Calculated properties

At the DFT (PBEsol) level, uranium nickel phosphide (UNiP2) (P4/nmm) ((001) in-plane biaxial strain of +1.5%) shows a calculated band gap of 0.00 eV.
At the LAK level, SnCN2 (P63/mmc) shows a calculated band gap of 0.00 eV.
At the HSE06+D3 level, COS (R3m) ((10-10) in-plane biaxial strain of +1%) shows a calculated band gap of 6.20 eV.
At the TM level, lead mercury telluride (PbHg2Te3) (P-3m1) (pressurized to 3 GPa) shows a calculated band gap of 0.00 eV.
According to HISS, intermetallic Cu5Zn4Ga (P4/mmm) (in the Cu5Zn4Sn lattice) has a calculated band gap of 0.00 eV.
Measurements on unstrained HfO2 (phase not stated) find a band gap of 5.8 eV. According to HSE06 hybrid DFT, HfO2 (Pca21) (+1.12% shear strain between [010] and [001]) has a calculated band gap of 6.08 eV.
According to optB88-vdW, intermetallic MoNi3 (P6_3/mmc) has a calculated band gap of 0.00 eV.
At the DFT (PBEsol) level, ordered In0.2Sc0.8N (I4/m) ((001) in-plane biaxial strain of -0.75%) shows a calculated band gap of 0.89 eV.
According to vdW-DF-cx, magnesium silver aluminum telluride (Mg2AgAlTe4) (I-42m) has a calculated band gap of 1.80 eV.
According to r2SCAN meta-GGA, RuNb3C2N2 (P3m1) (in the TaNb3C2N2 lattice) has a calculated band gap of 0.00 eV.
According to HSE06 hybrid DFT, intermetallic ErZrCo2 (Fm-3m) ((110) in-plane biaxial strain of -1.5%) has a calculated band gap of 0.00 eV.
According to DFT (PBEsol), hafnium vanadium titanium oxide (Hf2VTiO8) (C222) has a calculated band gap of 0.00 eV.